DFT results

crystal & space group & case & method & calculated min. direct gap [eV] \\
\hline
Mg2CdZnSe4 & Cm & (010) surface, 10.4 Å film & HSE & 3.057 \\